DFT results

- SiOCH-like methylated a-SiO₂ (2.8 Si-CH₃/nm², 1.4 OH/nm²) after MoOCl₄ has reacted with surface O-H to give surface O-MoOCl₃ and release HCl, reaction MoOCl3* + H2 → MoHOCl2* + HCl, 1.45 nm² cell, gas at 10 Pa: transition-state theory on r2SCAN+rVV10 (remark: not checked against measurements; one patch of a glass that a learned potential made; the reference surface relaxed to a lower form; the slab may have a lower form) common logarithm of k_des in s⁻¹ for the volatile product at 250 °C 12.8, log10 of the fraction of impinging molecules that react at 250 °C -13.9
- amorphous Si₃N₄ with 4.3 NH₂ and 4.3 NH per 100 Å² of surface, reaction C5HF6O2* + H2O → Hhfac + OH* at a full inhibitor layer of hexafluoroacetylacetone (enol) (bound by Hhfac + NH2* → C5HO2F6* + NH3; 1.7 per nm²), 1.16 nm² cell, gas at 10 Pa: transition-state theory on r2SCAN+rVV10 (remark: this method missed its lab check on layers' densities and losses; its edge-sharing tetrahedra may be unusually reactive; one patch of a glass that a learned potential made; the slab has a lower form) common logarithm of k_des in s⁻¹ for the volatile product at 250 °C 9.7, log10 of the fraction of impinging molecules that react at 250 °C -12.8
- a-TiO₂ (4.1 OH/nm²), reaction O-H* + Ti(NMe2)4 → O-Ti(NMe2)3* + HNMe2 (Ti(NMe2)4 = tetrakis(dimethylamido)titanium), 1.46 nm² cell, gas at 10 Pa: transition-state theory on ωB97M-V//r2SCAN+rVV10 (remark: not checked against measurements; an upper limit; one patch of a glass that a learned potential made) common logarithm of k_des in s⁻¹ for the volatile product at 250 °C 12.9
- a-Al₂O₃ (7.2 OH/nm²), reaction O-H* + HBpin → O-B(pin)* + H2 (HBpin = pinacolborane), 1.11 nm² cell, gas at 10 Pa: transition-state theory on HSE06-D3(BJ)//r2SCAN+rVV10 (remark: not checked against measurements; one patch of a glass that a learned potential made; other bonds change too; the slab has a lower form) common logarithm of k_des in s⁻¹ for the volatile product at 250 °C 12.9
- OH-covered Cu₂O(100) (5.6 bridging OH per nm²), a model for native Cu oxide, reaction Ru(tmm)(CO)3 → Ru(tmm)(CO)2* + CO (Ru(tmm)(CO)3 = tricarbonyl(trimethylenemethane)ruthenium) at a full inhibitor layer of 3-hexyne (bound by hexyne + H* → C6H11*; 2.8 per nm²), less one molecule per cell,, 1.43 nm² cell, gas at 10 Pa: transition-state theory on r2SCAN+rVV10 (remark: not checked against measurements; with estimated vibrations) common logarithm of k_des in s⁻¹ for the volatile product at 250 °C 9.4, log10 of the fraction of impinging molecules that react at 250 °C -15.2
- Si(110), with one H on each top Si atom, reaction Si-H* + AsH3 → Si-AsH2* + H2, 1.25 nm² cell, gas at 10 Pa: transition-state theory on rev-vdW-DF2//r2SCAN+rVV10 (remark: not checked against measurements) common logarithm of k_des in s⁻¹ for the volatile product at 250 °C 12.0
- dimerized Ge(100)-(2×1) surface saturated with one H atom per dimer atom, reaction Ge-H* + SiH3Cl → Ge-Cl* + SiH4, 1.28 nm² cell, gas at 10 Pa: transition-state theory on optB88-vdW//r2SCAN+rVV10 (remark: not checked against measurements) common logarithm of k_des in s⁻¹ for the volatile product at 250 °C 12.9
- a-HfO₂ (6.7 OH/nm²), reaction C3H9OSi* + H2O → C3H10OSi + OH* at a full inhibitor layer of hexamethyldisilazane (bound by SiMe3(NHSiMe3) + H* → SiC3H9* + SiC3H11N; 2.5 per nm²), 1.19 nm² cell, gas at 10 Pa: transition-state theory on r2SCAN+rVV10 (remark: this method missed its lab check on layers' densities and losses; one patch of a glass that a learned potential made) common logarithm of k_des in s⁻¹ for the volatile product at 250 °C 11.9, log10 of the fraction of impinging molecules that react at 250 °C -4.7
- clean W(110), reaction C4H9* → C4H8 + H* at a full inhibitor layer of butanethiol (bound by BuSH → C4H9* + S* + ½ H2; 2.7 per nm²), 1.48 nm² cell: transition-state theory on r2SCAN+rVV10 (remark: this method missed its lab check on layers' densities and losses) common logarithm of k_des in s⁻¹ for the volatile product at 250 °C 6.1
- 4H-SiC(0001), with one H on each top Si atom, reaction Si-H* + aniline → Si-NHPh* + H2, 0.98 nm² cell, gas at 10 Pa: transition-state theory on HSE06-D3(BJ)//r2SCAN+rVV10 (remark: not checked against measurements; on the hexagonally stacked one of this polytype's two terraces) common logarithm of k_des in s⁻¹ for the volatile product at 250 °C 12.0
- a-Ta₂O₅ (4.7 OH/nm²), reaction C2H5O* → C2H4 + O* + H* at a full inhibitor layer of ethanol (bound by EtOH + OH* → C2H5O* + H2O; 4.7 per nm²), 1.27 nm² cell: transition-state theory on r2SCAN+rVV10 (remark: this method missed its lab check on layers' densities and losses; one patch of a glass that a learned potential made; the slab has a lower form) common logarithm of k_des in s⁻¹ for the volatile product at 250 °C 12.3
- model native oxide of Mo: a-MoO₃, 4.1 OH nm⁻², reaction Ru(tmm)(CO)3 → Ru(tmm)(CO)2* + CO (Ru(tmm)(CO)3 = tricarbonyl(trimethylenemethane)ruthenium) at a full inhibitor layer of (dimethylamino)trimethylsilane (bound by SiMe3(NMe2) + H* → SiC3H9* + C2H7N; 2.7 per nm²), 1.46 nm² cell, gas at 10 Pa: transition-state theory on r2SCAN+rVV10 (remark: not checked against measurements; one patch of a glass that a learned potential made; with estimated vibrations) common logarithm of k_des in s⁻¹ for the volatile product at 250 °C 12.3, log10 of the fraction of impinging molecules that react at 250 °C -19.5
- H/Si₀.₅Ge₀.₅(100)-(2×1) (two H per dimer, one on each atom), reaction Ge-H* + SiH4 → Ge-SiH3* + H2, 1.22 nm² cell, gas at 10 Pa: transition-state theory on ωB97M-V//r2SCAN+rVV10 (remark: not checked against measurements; one random arrangement of the alloy) common logarithm of k_des in s⁻¹ for the volatile product at 250 °C 12.5
- bare (100) face of TiN, reaction C6H9* + H2O → hexyne + OH* at a full inhibitor layer of 3-hexyne (bound by hexyne → C6H9* + ½ H2; 2.8 per nm²), 1.78 nm² cell, gas at 10 Pa: transition-state theory on r2SCAN+rVV10 (remark: this method missed its lab check on layers' densities and losses) common logarithm of k_des in s⁻¹ for the volatile product at 250 °C 7.0, log10 of the fraction of impinging molecules that react at 250 °C 0.0